First-principles data

compound	space group	functional	specific surface energy [J/m²]
Al1 Li1 Te2 (1 1 0)	I-42d	r2SCAN+rVV10	0.49